Simulation summary

At the r2SCAN+rVV10 with HSE06 band edges level, P63mc CdS(10-10) on P42/mnm SnO2(110) (remark: this method missed its lab check) shows a valence band step from SnO2 to CdS of 1.43 eV and a conduction band step from SnO2 to CdS of 0.77 eV.
At the r2SCAN+rVV10 with HSE06 band edges level, orthorhombic ZrO2(100) with a HfO2(100) [Pca21] overlayer shows a valence band step from ZrO2 to HfO2 of -0.10 eV and a conduction band step from ZrO2 to HfO2 of 0.44 eV.
According to r2SCAN+rVV10 with HSE06 band edges, rhombohedral SrCN2(01-12) with a cubic SnF3(111) overlayer has a valence band step from SrCN2 to SnF3 of -1.98 eV and a conduction band step from SrCN2 to SnF3 of -2.42 eV.
At the r2SCAN+rVV10 with HSE06 band edges level, orthorhombic BiVO4(010) with a cubic GaP(110) overlayer shows a valence band step from BiVO4 to GaP of 2.77 eV and a conduction band step from BiVO4 to GaP of 1.44 eV.
According to HSE06, tetragonal AlGaAs2(100) [zincblende (110)] with a cubic ZnSe(110) overlayer, lattice match 3 (remark: this method missed its lab check) has a valence band step from AlGaAs2 to ZnSe of -0.82 eV and a conduction band step from AlGaAs2 to ZnSe of -0.24 eV.
At the r2SCAN+rVV10 with HSE06 band edges level, cubic BP(111)B with a trigonal Li2CeN2(0001) overlayer shows a valence band step from BP to Li2CeN2 of -1.57 eV and a conduction band step from BP to Li2CeN2 of -0.84 eV.
According to r2SCAN+rVV10 with HSE06 band edges, monoclinic Nb2O5(100) with a cubic KCl(110) overlayer has a valence band step from Nb2O5 to KCl of 0.04 eV and a conduction band step from Nb2O5 to KCl of 2.52 eV.
According to r2SCAN+rVV10 with HSE06 band edges, hexagonal WSe2(0001) with a rhombohedral KBiS2(10-14) overlayer has a valence band step from WSe2 to KBiS2 of -0.10 eV.